LDA+U run on pyrochlore Y2Mn2O7 finished: hole mass (harmonic mean over directions) = 1.507 m_e, largest spin moment on one atom = 3.045 μB
GGA-PBE run on rhombohedral Hf1 La4 O12 Zr2 (R-3, #148), under uniaxial strain of +2% in the [11-20] direction, other dimensions fixed finished: hole mass (harmonic mean over directions) = 1.103 m_e
GGA-PBEsol run on rhombohedral ordered Ge0.25Si0.75 (R3m, #160), uniaxial strain ε = -1.2% along [0001] finished: hole mass (harmonic mean over directions) = 0.206 m_e, energy relative to the unstrained cell = 1.631 meV/atom, uniaxial stress, positive in tension = -2.056 GPa
GGA-PBE run on orthorhombic lanthanum scandate (Pnma, #62), (001) plane strained biaxially by +2%, remaining dimensions unchanged finished: hole mass (harmonic mean over directions) = 1.532 m_e
PBEsol+D3(BJ) run on In3GaSe4 (P3m1) (remark: doubtful: the gap is so narrow that the bands may be inverted) finished: hole mass (harmonic mean over directions) = 0.091 m_e
AM05 run on KAuS (Cmcm) finished: hole mass (harmonic mean over directions) = 0.867 m_e
r²SCAN+D3(BJ) run on orthorhombic metatelluric acid (P2_12_12_1, #19), -2.25% equibiaxial strain in (001) (remark: doubtful) finished: hole mass (harmonic mean over directions) = 5.465 m_e
WC run on cubic calcium stannate (remark: doubtful) finished: hole mass (harmonic mean over directions) = 1.035 m_e